Computed values

rev-vdW-DF2 run on CH3 adsorbed on Al-terminated Al3Ta(110) precovered with 8.6 Cl per nm², slab area 1.4 × 10⁻¹⁴ cm² per cell (remark: the surface itself rearranges; the layer rearranges into a lower form than its reference; may include a further rebuilding of the surface) finished: d_min(C–Al), adsorbate C to surface Al = 2.17 Å, longest C-H bond length in the adsorbate = 1.11 Å
rev-vdW-DF2 run on CCCC(CF2)O adsorbed on Al/Cu-terminated θ-CuAl2(101) (remark: the surface itself rearranges) finished: d_min(C–Al), adsorbate C to surface Al = 1.96 Å, d_min(C–Cu), adsorbate C to surface Cu = 2.04 Å, d_min(O–Al), adsorbate O to surface Al = 1.76 Å, max. C-C bond length (adsorbate) = 1.46 Å, internal C-O bond length of the adsorbate = 1.36 Å, longest C-F bond length in the adsorbate = 1.33 Å
rev-vdW-DF2 run on CH3CH2CHC on the Al-terminated (10-11) surface of Ni2Al3 finished: d_min(C–Al), adsorbate C to surface Al = 2.01 Å, max. C-C bond length (adsorbate) = 1.53 Å